First-principles data

RPBE run on Sm2HfN3 (space group P-3m1), (10-12) surface (remark: on (10−12), N next to Hf and Sm, H to N) finished: RPBE dissociative adsorption energy of NH₃ (adjacent fragments) = -0.59 eV